Q: What does PBEsol give for Ag3 Al2 In1 Se6 [I-4, No. 82]?
A: The conduction-band effective mass is 0.09 m_0.

Q: What does PET-OMAD-S (machine-learned potential) give for Ag7 Pt3 [C2/m, No. 12] (+1.5% equibiaxial strain in (001))?
A: The strain energy Es is 3.890 meV/atom and the average in-plane stress (σxx + σyy)/2 (tensile > 0) is 2.600 GPa.

Q: What does rev-vdW-DF2 give for Hf2STe3 [C2/m] (+1% biaxial strain in the (100) plane)?
A: The DOS near EF (about ±0.4 eV) is 0.239 states/eV per atom, the strain energy Es is 1.469 meV/atom and the average in-plane stress (σxx + σyy)/2 (tensile > 0) is 0.853 GPa.

Q: What does MACE-MPA-0 (machine-learned potential) give for Ni8AuAgSn2 [P3m1]?
A: The c11 is 229.4 GPa, the c12 is 126.6 GPa, the c13 is 108.2 GPa, the c33 is 195.4 GPa and the c44 is 17.03 GPa.

Q: What does r2SCAN give for S4 Sr1 Y2 [P2/m, No. 10]?
A: The calculated VBM–CBM gap is 2.0 eV.
Experimentally, S4 Sr1 Y2 (orthorhombic, Pnma) has a band gap of 3.1 eV.

Task: estimate the r2SCAN result for Co1 Cu5 [Cmmm, No. 65] (5 GPa).
Answer: total magnetic moment per atom 0.3 μB per atom

Q: What does HISS give for Fe8 Ge3 Si1 Zr2 [Amm2, No. 38] (NM calculation)?
A: The average volume per atom is 13 Å³ per atom.

Q: What does PBEsol give for Ti1 W2 [P63/mmc, No. 194]?
A: The DOS near EF (about ±0.4 eV) is 0.595 states/eV per atom, the Voigt–Reuss–Hill shear modulus is 83.05 GPa, the aggregate Young's modulus Y (VRH) is 222.2 GPa, the c11 is 368.1 GPa, the c12 is 166.1 GPa and the c13 is 159.2 GPa.

Q: What does PBEsol give for Be1 S3 Se2 Zn4 [I-4m2, No. 119]?
A: The calculated direct band gap is 2.063 eV.

Q: What does LDA give for a sheet of SnS2?
A: The ionization energy is 6.9 eV.

Q: What does r2SCAN give for Al3 Cu1 Rh4 [Pmmm, No. 47]?
A: The calculated VBM–CBM gap is 0.0 eV.

Q: What does DD-r2SCANH give for Na2 Pb1 Se4 Si1 [I-42m, No. 121]?
A: The calculated VBM–CBM gap is 1.6 eV.